Computed values

Within r2SCAN, PrV2Al20 (Fd-3m) is found to have a field gradient Vzz (Pr) of 0.00 ×10²¹ V/m², a field gradient Vzz (V) of -2.22 ×10²¹ V/m², a field gradient's asymmetry (V) of 0.00, a quadrupole coupling size (V) of 2.80 MHz and a highest NQR line (V) of 0.599 MHz.